Computed values

crystal & space group & system & method & remark & result \\
\hline
glassy Al3O3N & - & one H2 molecule, bottleneck geometry for a single cell: centre to nearest atom of the empty glass 1.89 Å, ring composition 4 Al and 4 O, shortest guest–glass separation H···O 1.96 Å & r2SCAN+rVV10 & not checked against measurements; a learned potential made the glass; bonds of the glass change; for the intact gas, which may also react with the glass & E_a for permeation (highest transition state on the easiest route through the glass vs. the free gas) 2.42 eV; percolation barrier for diffusion through the glass, measured from the deepest site 2.09 eV; zero-point energy correction to the permeation barrier 0.25 eV \\
hydroxylated monoclinic HfO2(-111) surface (2.3 terminal OH/nm², 2.3 bridging OH/nm²) & - & Hf atom (bonded to 4 Br, and to 2 O of the surface) of intact adsorbed HfBr4, adsorbed at a surface density of 0.76 × 10¹⁴ per cm² & HSE06 ΔSCF on r2SCAN+rVV10 geometries & its lab check passed, but had no case like this; at best metastable, as a reacted form is lower; a bond of the surface opens; less sure for a transition metal in a compound & Hf 4f7/2 core-level shift with respect to the substrate line 0.82 eV \\
diamond cubic silicon & Fd-3m, no. 227 & Cu_Si, charge 0, spin 1/2, about Cs symmetry, nucleus: Si with 3 Si at 2.32 to 2.39 Å and 1 Cu at 2.33 Å, 3.67 Å from the atom with the most spin & DD-PBE0 on HSE06 geometries & not the lowest state that a search found; not HSE06's ground state; may be spin-contaminated; sensitive to the k-mesh; rough, as it's sensitive to the k-mesh; the isotropic part lacks core polarization & isotropic HFCC of ²⁹Si 43.5 MHz; anisotropic HF interaction constant b for ²⁹Si (defined by A∥ = a + 2b) 8.52 MHz \\
gas-phase reaction RuI3 + H2 → RuHI2 + HI & - & - & PBE0-D3(BJ) & not checked against measurements & ΔH_298K for the reaction 63.0 kJ/mol; ΔS of reaction at T = 298 K and p = 1 bar 27 J/(mol K) \\
about 10 Å of melt-quenched Ta3SiN2 sandwiched between fcc Rh(111) contacts & - & lowest-energy of 3 small models, layers bottom-up, close-packed directions parallel, leads aligned & DFT-r2SCAN & a learned potential made the glass & mean Bader partial charge of Ta in the interlayer 1.46 e; mean Bader partial charge of Si in the interlayer 0.16 e; mean Bader partial charge of N in the interlayer -1.74 e \\
O diffusion along the Σ13 (431)[-111] symmetric tilt grain boundary in bcc Mo & - & - & RPBE & the same calculation in r2SCAN missed its lab check & segregation energy referenced to the solute's lowest-energy site in bulk Mo (negative values favor segregation) -2.16 eV \\
(2×2) phase of fcc-site O on Ir(111) at 1/4 ML coverage & - & N atom (in C6H19N3Si; bonded to 2 C and Si) of reacted SiH(NMe2)3 (rearranged), adsorbed at a surface density of 0.98 × 10¹⁴ per cm² & r2SCAN+rVV10 & other products may be lower & minimum bond distance r_min(N–C) 1.44 angstrom; d_max(N–C) 1.46 angstrom; interatomic distance between bonded N and Si atoms 1.70 angstrom; height relative to the topmost heavy atom of the surface before adsorption 3.4 angstrom \\
TiCl4/r-TiO2(110) (clean) & - & molecular adsorbate, areal density 0.87 nm⁻² & r2SCAN+rVV10 & at best metastable, as a reacted form is lower in r2SCAN+rVV10 & shortest Cl_ads–Ti_surf bond distance 2.95 angstrom; largest change in titanium-chlorine bond length on adsorption 0.022 angstrom \\
the reaction CHNH* → CH* + NH* on Ru(10-11) & - & - & optB88-vdW//rev-vdW-DF2 & not checked against measurements & energy change of the surface reaction, each species adsorbed on its own -1.05 eV \\
aqueous cleavage of the B-N bond of B(OH)2-NHBH2 (a cluster model of boron nitride) by water & - & associative reaction in pure water with 3 more waters included explicitly & ωB97M-V/C-PCM//B3LYP-D4 & this method missed its lab check & Gibbs free energy of association of the separated reactants into the reactant complex at 25 °C 15.7 kJ/mol; ΔG‡(TS1) vs. separated reactants (B–O formation, 25 °C) 49.2 kJ/mol; ΔG of the adduct intermediate with respect to the separate reactants at 25 °C 47.5 kJ/mol; Gibbs free energy ΔG at 25 °C of the second transition state, involving cleavage of the B–N bond and 4 hydrogen transfers, referenced to infinitely separated reactants 122.8 kJ/mol; ΔG_PC relative to isolated reactants (T = 25 °C) -17.8 kJ/mol \\
gaseous CHF2CF2⁺ & - & singlet, cation of: 1,1,2,2-tetrafluoroethyl radical & ωB97X-D3(BJ) & - & zero point energy (ZPE) 0.932 eV; lowest harmonic vibrational frequency 30 cm-1; largest harmonic wavenumber 3048 cm-1 \\
Gd-doped polar orthorhombic Hf0.5Zr0.5O2 (Pca2₁) with Gd on 6.25% of cation sites and charge-compensating vacancies on 1.56% of O sites & - & (111) film with ε_xx = ε_yy = +3% in the film plane, one Hf15Zr15Gd2O63 SQS supercell, all polar units switched together via the tetragonal phase & DFT-r2SCAN & not checked against measurements & barrier height for polarization switching 15.4 meV per formula unit; energy of the switched state relative to the initial state, with the dopant sites unchanged 10.0 meV per formula unit; switched charge density along c divided by two (P_s) 33.1 μC/cm2 \\
amorphous InGaZnO4 of low density (4.75 g/cm³) & - & In atom (bonded to 4 O; 3.45 Å from the defect) at interstitial H (charge +1; as a hydroxyl; nearest metals Zn at 2.4 Å, Zn at 2.4 Å, Ga at 2.7 Å, In at 2.9 Å and Zn at 3.4 Å) & DFT-r2SCAN & such values missed their lab check, which had only other elements; a learned potential made the glass & indium-115 quadrupolar coupling C_Q 156 MHz; asymmetry η_Q of the quadrupole coupling tensor 0.57 \\
shorted metal-ferroelectric-metal structure of Pca2_1 ZrO2(001) with Rh(111) as top and bottom electrodes & - & single-domain slab with 8 cation planes, fcc rhodium strained to fit it, atomically abrupt interfaces, polarization measured from the cubic fluorite structure & HSE06 band edges on the r2SCAN+rVV10 line-up & this method missed its lab check & electron barrier Φ_e at the interface with negative bound polarization charge 2.45 eV; E_C − E_F at the interface that the polarisation points towards 2.82 eV; hole Schottky barrier height with polarization pointing away from the interface 3.10 eV; hole barrier Φ_h at the interface with positive bound polarization charge 2.73 eV \\
(111) surface of TiN with a full oxygen overlayer where the next nitrogen layer would lie and hydrogen on every third oxygen atom & - & surface Ti atom (bonded to 3 O and 3 N; 1.1 Å below the surface's top heavy atom; one of 12 alike) & PBEsol ΔSCF on r2SCAN+rVV10 geometries & its lab check passed, but had no case like this; an idealized termination & Ti 2p3/2 core-level shift with respect to the substrate line 0.27 eV \\
single Hf adatom on a free-standing pristine 1H-WSe2 monolayer & - & - & RPBE on r2SCAN+rVV10 geometries & the same calculation in r2SCAN+rVV10 missed its lab check; a lower state that displaces an atom of the sheet isn't counted & maximum binding energy over all sites, relative to the free atom (positive = bound) 1.35 eV \\
the first intermediate in the aqueous cleavage of the Si-O bond of Si(OSiH3)(OH)2-OSiH3 (a cluster model of SiO2) by water (helped by H2PO4⁻) & - & 3 further explicit waters, etchant at 1 mol/L, associative path; at this point: adduct & B3LYP-D4/C-PCM & - & Si–O distance to the leaving group 1.661 angstrom \\
clean AlN(10-10) surface & - & surface Al atom (bonded to 3 N, and to Cl of the adsorbate; 0.1 Å above the adsorbate-free surface's top heavy atom) beside reacted BCl3 (split into BCl2 (on Al and N) and Cl (on Al)), adsorbed at a surface density of 1.08 × 10¹⁴ per cm² & r2SCAN ΔSCF on r2SCAN+rVV10 geometries & its lab check passed, but had no case like this; other products may be lower & Al 2p3/2 core-level shift with respect to the substrate line 0.17 eV; initial-state contribution to the Al 2p3/2 core-level shift relative to the substrate peak 0.01 eV; final-state relaxation term in BE(Al 2p3/2) − BE(substrate Al 2p3/2) 0.16 eV \\
InAs (F-43m) with Si replacing 1.56% of the In atoms (2.8×10²⁰ cm⁻³) & - & neutral dopants in a periodic supercell, lattice constants fixed at the undoped r2SCAN+rVV10 values, without SOC & LAK on r2SCAN geometries & not checked against measurements & rigid-band Fermi level above the CBM of the pristine host at the same electron density 1.073 eV; rigid-band DOS at E_F of the host at the same n-type carrier concentration 1.8e+21 per eV per cm³ \\
single gas-phase pair of neutral He and Zn atoms & - & lowest state found, E(AB) − E(A) − E(B) & scalar-relativistic ωB97M-V & not checked against measurements & energy relative to the separated atoms at R = 1.2 Å 5.862 eV; energy relative to the separated atoms at R = 1.3 Å 4.203 eV; energy relative to the separated atoms at R = 1.4 Å 3.100 eV; energy relative to the separated atoms at R = 1.5 Å 2.336 eV; energy relative to the separated atoms at R = 1.6 Å 1.786 eV; energy relative to the separated atoms at R = 1.8 Å 1.065 eV \\
C4H6O6 in an aqueous medium & - & singlet, protonated at alcohol O ×2 and carboxyl O ×2; ligand, in any protonation state: L-tartrate & ωB97M-V/SMD//B3LYP-D4 with 12 explicit outer waters & - & ⟨Σq_IAO⟩ of the outer waters 0.11 e \\
amorphous indium-zinc oxide (1:1 In:Zn) & - & O atom (bonded to 4 Zn; 2.95 Å from the defect) at interstitial H (charge -1; as H on metal; nearest metals Zn at 1.7 Å, In at 1.8 Å, In at 3.1 Å, Zn at 3.1 Å and In at 3.3 Å) & LAK on r2SCAN geometries & such values missed their lab check; a learned potential made the glass; usually not the lowest form at this charge; includes a lasting rearrangement of the glass & ¹⁷O quadrupolar coupling constant C_Q 1.78 MHz \\
polar orthorhombic (Pca21) Hf0.5Zr0.5O2 with Sc on 6.25% of the cation sites and compensating vacancies on 1.56% of the O sites & - & stress-free, one quasi-random Hf15Zr15Sc2O63 cell, uniform polarization reversal through the tetragonal structure & r2SCAN+rVV10 & not checked against measurements & barrier height for polarization switching 47.0 meV per formula unit; energy of the switched state relative to the initial state, with the dopant sites unchanged 6.2 meV per formula unit; switched charge density along c divided by two (P_s) 50.1 μC/cm2 \\
amorphous Al2O3 film surface with an areal OH density of 7.2/nm² & - & reaction C6H5O* + H* → phenol at a full inhibitor layer of phenol (bound by phenol + OH* → C6H5O* + H2O; 3.6 per nm²), 1.11 nm² surface unit cell & r2SCAN+rVV10 & one patch of a glass that a learned potential made; the slab has a lower form & H–O separation at the saddle point for the bond that forms 1.19 angstrom; O–H separation at the saddle point for the bond that breaks 1.23 angstrom; O–Al separation at the saddle point for the bond that breaks 2.07 angstrom; lower limit of the transition-state imaginary frequency 804 cm-1; ZPVE contribution to the activation energy -0.11 eV \\
surface reaction SiHI2_ads → SiI2_ads + H_ads on CoSi(100), Co/Si termination & - & - & optB88-vdW//rev-vdW-DF2 & not checked against measurements & energy change of the surface reaction, each species adsorbed on its own -0.08 eV \\
Si(001)-(2×1):Cl & - & reaction Ge2H6(g) + Cl* → GeH3* + GeH3Cl(g) (exchange with a surface group; the two bonds swap partners) at a surface Ge atom next to Ge, surface cell area 2.36 nm² & transition-state theory on rev-vdW-DF2//r2SCAN+rVV10 & not checked against measurements & lg(r/s⁻¹) per free surface site, gas → TS, 1 Torr, 400 °C -12.3; lg(r/s⁻¹) per free surface site, gas → TS, 1 Torr, 600 °C -9.1; lg(r/s⁻¹) per free surface site, gas → TS, 1 Torr, 800 °C -7.1; lg(r/s⁻¹) per free surface site, gas → TS, 1 Torr, 1000 °C -5.7; base-10 logarithm of the rate constant (s⁻¹) at 400 °C, with the adsorbed state as the initial state -3.3 \\
C54 TiSi2(001) with 7.6 N atoms per nm², deposited at random and annealed & - & mean of 2 samples, 157 Å² surface cell, with a the shortest axis and c the longest & r2SCAN + Boltzmann transport & this method missed its lab check on pure metals; the bare face reconstructs in this cell & 1 − p, with p the Fuchs specularity parameter (0 for specular reflection) 0.806; resistivity increase due to surface scattering times film thickness, per surface, for thick films, averaged over the direction of current flow 13.24 μΩ cm nm; thickness-normalised excess resistivity Δρ·d for one surface of a thick film, current in the [100] direction 14.45 μΩ cm nm; thickness-normalised excess resistivity Δρ·d for one surface of a thick film, current in the [010] direction 12.02 μΩ cm nm \\
β-Si3N4(0001) with 6.0 OH and 6.0 NH per nm² & - & etch step (*N)SiF3 + HF(g) + NH3(g) → *NH + NH3(g) + SiF4(g) (HF breaking the last Si-N back bond, with NH3 as the proton's relay; once the site has reacted with 2 HF), 1.50 nm² cell & RPBE//r2SCAN+rVV10 & not checked against measurements; a lower adsorbed state, with the proton already passed, may exist; a proton is already shared or passed in the adsorbed state; the surface is metastable, as it has a lower form & total binding energy of the two coadsorbed reactants relative to the free molecules and surface (negative if bound) -0.78 eV \\
2H-molybdenum ditelluride & P6_3/mmc, no. 194 & Zn_i & DFT-HSE06 & a lower state may be missing; this method missed its lab check & (+2/+1) CTL above the VBM 0.45 eV; (+2/+1) CTL below the CBM 0.75 eV \\
oxygen interstitial (O_i) in amorphous In-Zn oxide with In:Zn = 5:1 & - & at a site where it rests at charge 0 as a peroxide ion, with O bonded to In at 2.19 Å, In at 2.26 Å, In at 2.37 Å, and O bonded to In at 2.18 Å, Zn at 2.20 Å, In at 2.23 Å & DFT-HSE06 & a learned potential made the glass; not checked against measurements, and a related check on crystals missed; a single hole may be bound too weakly; one site in one model; a lower form of another sort isn't counted & correlation energy U -0.84 eV \\
ion-pair process e⁻ + TiCl3(NSi2H6)(g) → TiCl3⁻(g) + NSi2H6⁺(g, rearranged) + e⁻ & - & - & B2GP-PLYP-D3(BJ)//ωB97X-D3(BJ) & not checked against measurements & thermochemical onset at 0 K 7.81 eV \\
4H-SiC & P63mc & vacancy of C, 4H polytype, charge -1, spin 1/2, on the quasi-cubic site of C, about Cs symmetry, nucleus: C with 4 Si at 1.88 to 1.89 Å, 4.79 Å from the atom with the most spin, mean of 2 alike & DFT-HSE06 & - & smallest-magnitude principal component of the carbon-13 HFC tensor 5.74 MHz; principal ¹³C hyperfine coupling constant of intermediate magnitude 5.92 MHz; principal ¹³C hyperfine coupling constant of largest magnitude 9.33 MHz; part of the ¹³C hyperfine constant a_iso due to core-electron spin polarization -1.13 MHz \\